{"formula": "Ni2SbTe2", "sg": "P63/mmc", "case": "neutral Te vacancy, 30-atom cell", "xc": "DFT-LDA", "electronic density of states near the Fermi level (within about 0.4 eV) [states/eV per atom]": 0.580}
{"formula": "α-Si2Th", "case": "neutral missing silicon atom (v_Si), 30-atom cell", "xc": "GGA-PBEsol", "electronic density of states near the Fermi level (within about 0.4 eV) [states/eV per atom]": 0.672}
{"formula": "CCrNTi", "sg": "R3m", "xc": "GGA-PBE", "remark": "not the ground state", "electronic density of states near the Fermi level (within about 0.4 eV) [states/eV per atom]": 0.589, "spin polarisation near the Fermi level [%]": 38.35, "highest spin magnetic moment among all atomic sites [μ_B]": 1.932}
{"formula": "RhCu3Al8 intermetallic", "sg": "C2", "xc": "WC", "electronic density of states near the Fermi level (within about 0.4 eV) [states/eV per atom]": 0.369}